{"formula": "methyl-functionalized amorphous SiO₂ (model of SiOCH) with 2.8 Si-CH₃/nm² and 1.4 OH/nm²", "case": "reaction CH3O3S* + H* → MeSO3H at a full inhibitor layer of methanesulfonic acid (bound by MeSO3H + OH* → CH3SO3* + H2O; 0.7 per nm²), 1.45 nm² cell", "xc": "optB88-vdW//r2SCAN+rVV10", "remark": "r2SCAN+rVV10 missed its lab check on layers' densities and losses; a lower path may exist; one patch of a glass that a learned potential made; the products lie above the transition state; the saddle may be that of another motion; the slab may have a lower form", "activation barrier [eV]": 1.05}